First-principles data

Task: estimate the MACE-MPA-0 (machine-learned potential) result for trigonal Al3NSb2 (P3m1) ((0001) biaxial strain, ε_∥ = -3.6%, ε_⊥ = 0) (remark: doubtful: it relaxed to a cell whose proportions differ from the given one's by over 8%).
Answer: ΔE vs. the undeformed cell 16.70 meV atom⁻¹ and mean biaxial stress (tension positive) -3.620 GPa

Q: What does MACE-MPA-0 (machine-learned potential) give for cristobalite-like boron phosphate (-1.5% [110] uniaxial strain, lateral dimensions fixed)?
A: The ΔE vs. the undeformed cell is 0.846 meV atom⁻¹ and the uniaxial stress (tension positive) is -1.611 GPa.

Q: What does r2SCAN give for monoclinic Y2TaNbO8 (C2) (uniaxially strained by +3% along [010])?
A: The ΔE vs. the undeformed cell is 6.507 meV atom⁻¹ and the uniaxial stress (tension positive) is 5.616 GPa.

Task: estimate the PET-OMat-S (machine-learned potential) result for monoclinic Y2GeSnO7 (Cm) (-2.25% biaxial strain parallel to (010)).
Answer: ΔE vs. the undeformed cell 7.683 meV atom⁻¹ and mean biaxial stress (tension positive) -3.528 GPa

Q: What does PBE give for tetragonal WMoO6 (P4mm) (+0.75% biaxial strain parallel to (001))?
A: The ΔE vs. the undeformed cell is 1.843 meV atom⁻¹ and the mean biaxial stress (tension positive) is 2.895 GPa.

Task: estimate the rigid-ion Morse (force field) result for SnSiO4 (Cmmm) (+1% biaxial strain in the (010) plane).
Answer: ΔE vs. the undeformed cell 4.210 meV atom⁻¹ and mean biaxial stress (tension positive) 6.560 GPa

Task: estimate the PET-OMAD-S (machine-learned potential) result for rhombohedral Cd3Zn2S3Se2 (R3m) (uniaxially strained by -3% along [1-100]).
Answer: ΔE vs. the undeformed cell 3.852 meV atom⁻¹ and uniaxial stress (tension positive) -1.670 GPa

Q: What does r2SCAN give for cubic perovskite potassium tantalate (+1.6% biaxial strain parallel to (111))?
A: The ΔE vs. the undeformed cell is 7.297 meV atom⁻¹ and the mean biaxial stress (tension positive) is 5.922 GPa.

Q: What does PBEsol give for orthorhombic InScN2 (Pna21) (uniaxially strained by +1.2% along [100])?
A: The ΔE vs. the undeformed cell is 0.753 meV atom⁻¹ and the uniaxial stress (tension positive) is 1.387 GPa.

Q: What does LDA give for trigonal Zn2NCl (P3m1) (-1% biaxial strain parallel to (0001))?
A: The ΔE vs. the undeformed cell is 2.267 meV atom⁻¹ and the mean biaxial stress (tension positive) is -2.355 GPa.

Q: What does CHGNet 0.3.0 (machine-learned potential) give for hexagonal SiO2 (silica) (P6322) (-0.75% biaxial strain parallel to (11-20))?
A: The ΔE vs. the undeformed cell is 0.404 meV atom⁻¹ and the mean biaxial stress (tension positive) is -0.697 GPa.

Q: What does Stillinger-Weber (force field) give for rhombohedral CdHg4S5 (R3m) (-1.6% biaxial strain parallel to (0001))?
A: The ΔE vs. the undeformed cell is 4.840 meV atom⁻¹ and the mean biaxial stress (tension positive) is -1.959 GPa.

Task: estimate the PET-OMat-S (machine-learned potential) result for orthorhombic WTiSi2 (Pmc21) (uniaxially strained by -0.75% along [010]).
Answer: ΔE vs. the undeformed cell 0.972 meV atom⁻¹ and uniaxial stress (tension positive) -2.775 GPa

Q: What does SevenNet-l3i5 (machine-learned potential) give for TiMo6 (Fmmm) (-0.8% biaxial strain in the (010) plane)?
A: The ΔE vs. the undeformed cell is 1.351 meV atom⁻¹ and the mean biaxial stress (tension positive) is -1.733 GPa.

Task: estimate the rev-vdW-DF2 result for β-SnS (Cmcm) (+0.8% uniaxial strain along [001]).
Answer: ΔE vs. the undeformed cell 0.286 meV atom⁻¹ and uniaxial stress (tension positive) 0.512 GPa

Q: What does PBE give for rhombohedral Sn3PtS8 (R-3m) (+1.6% biaxial strain parallel to (0001))?
A: The ΔE vs. the undeformed cell is 2.778 meV atom⁻¹ and the mean biaxial stress (tension positive) is 1.282 GPa.

Task: estimate the r2SCAN result for monoclinic Ti4MoAl3 (Cm) (-3% biaxial strain parallel to (100)).
Answer: ΔE vs. the undeformed cell 20.87 meV atom⁻¹ and mean biaxial stress (tension positive) -6.042 GPa

Q: What does MACE-MPA-0 (machine-learned potential) give for Cu2CdSnO4 (C2/m) (-0.75% biaxial strain in the (001) plane)?
A: The ΔE vs. the undeformed cell is 1.024 meV atom⁻¹ and the mean biaxial stress (tension positive) is -1.484 GPa.

Q: What does PBEsol give for CdZnO2 (P3m1) (+1.5% biaxial strain in the (10-10) plane)?
A: The ΔE vs. the undeformed cell is 2.692 meV atom⁻¹ and the mean biaxial stress (tension positive) is 2.185 GPa.

Task: estimate the SevenNet-l3i5 (machine-learned potential) result for AuBe5-type ZrNi5 (F-43m) (+2.4% biaxial strain parallel to (111)).
Answer: ΔE vs. the undeformed cell 12.77 meV atom⁻¹ and mean biaxial stress (tension positive) 6.554 GPa

Q: What does PBEsol give for W2TeO9 (P4/mmm) (-2% biaxial strain in the (001) plane)?
A: The ΔE vs. the undeformed cell is 23.87 meV atom⁻¹ and the mean biaxial stress (tension positive) is -14.40 GPa.

Q: What does PBE give for TaNbCo6 (P4/mmm) (+1.5% shear strain between [110] and [001])?
A: The ΔE vs. the undeformed cell is 1.423 meV atom⁻¹ and the shear component of the stress tensor is 2.519 GPa.

Task: estimate the PBE result for cubic CdZnAl4O8 (F-43m) (+4.5% [110] uniaxial strain, lateral dimensions fixed).
Answer: ΔE vs. the undeformed cell 18.09 meV atom⁻¹ and uniaxial stress (tension positive) 12.40 GPa

Q: What does SevenNet-0 (machine-learned potential) give for orthorhombic HfVN2 (Pmmm) (-2.25% biaxial strain parallel to (001))?
A: The ΔE vs. the undeformed cell is 19.73 meV atom⁻¹ and the mean biaxial stress (tension positive) is -14.38 GPa.

Q: What does LDA give for orthorhombic TaNbO5 (Pmm2) (+2.4% shear deformation between [100] and [010])?
A: The ΔE vs. the undeformed cell is 0.365 meV atom⁻¹ and the shear component of the stress tensor is 0.362 GPa.

Task: estimate the SevenNet-l3i5 (machine-learned potential) result for cubic Cd2Ta2O7 (cadmium pyrotantalate) (Fd-3m) (+1.5% biaxial strain parallel to (110)).
Answer: ΔE vs. the undeformed cell 5.234 meV atom⁻¹ and mean biaxial stress (tension positive) 4.184 GPa

Task: estimate the PBEsol result for orthorhombic YSc4GaN6 (Cmmm) (+1.6% biaxial strain parallel to (010)).
Answer: ΔE vs. the undeformed cell 6.965 meV atom⁻¹ and mean biaxial stress (tension positive) 5.824 GPa

Q: What does SevenNet-l3i5 (machine-learned potential) give for cubic AlN (aluminum nitride) (Fm-3m) (uniaxially strained by +1% along [111])?
A: The ΔE vs. the undeformed cell is 1.574 meV atom⁻¹ and the uniaxial stress (tension positive) is 5.987 GPa.

Task: estimate the PBE result for MgO (Fm-3m) (-2.4% biaxial strain in the (111) plane).
Answer: ΔE vs. the undeformed cell 14.38 meV atom⁻¹ and mean biaxial stress (tension positive) -10.12 GPa

Q: What does MACE-MPA-0 (machine-learned potential) give for monoclinic Ti2PtNiSi4 (Pm) ((001) biaxial strain, ε_∥ = +1.6%, ε_⊥ = 0)?
A: The ΔE vs. the undeformed cell is 4.681 meV atom⁻¹ and the mean biaxial stress (tension positive) is 3.074 GPa.

Task: estimate the PBE result for rhombohedral BaTiO3 (R3m) (-0.5% uniaxial strain along [0001]).
Answer: ΔE vs. the undeformed cell 0.262 meV atom⁻¹ and uniaxial stress (tension positive) -0.988 GPa

Q: What does MACE-MPA-0 (machine-learned potential) give for Sc2TaVO8 (I-4) (-3% biaxial strain in the (001) plane)?
A: The ΔE vs. the undeformed cell is 24.43 meV atom⁻¹ and the mean biaxial stress (tension positive) is -11.99 GPa.